- SnCs2H6 in P-3m1, #164: OFR2 volume 17.4 Å³/atom